Computed values

Q: What does PBEsol give for neutral V(F) (site 1 of 3) in Ag₅InF₈ in C2/m, #12 (28-atom supercell, elemental reference states)?
A: The ΔE_f is 3.2 eV.